We ran r2SCAN+U on Mg<sub>2</sub>Ni<sub>2</sub>RhO<sub>6</sub> (No. 12) and found that its formation energy is -1.77 eV/atom. We ran DFT-r2SCAN on BaCrRuP<sub>2</sub> (No. 119) and found that its formation energy is -0.94 eV/atom. We ran DFT-r2SCAN on Cr3GeC (Cmcm) and found that its formation energy is -0.04 eV/atom. When PdAu<sub>2</sub>Ga<sub>6</sub> (No. 71) is calculated with DFT-r2SCAN, the formation energy is -0.30 eV/atom. We ran DFT-r2SCAN on CuSc<sub>6</sub>S<sub>5</sub> (No. 12) and found that its formation energy is -1.80 eV/atom. We ran DFT-r2SCAN on Ba<sub>5</sub>Eu (No. 65) and found that its formation energy is 0.00 eV/atom. When Ba<sub>2</sub>PoO (No. 129) is calculated with r2SCAN+rVV10, the formation energy is -2.40 eV/atom. When CoIr<sub>4</sub> (No. 166) is calculated with DFT-r2SCAN, the formation energy is 0.03 eV/atom.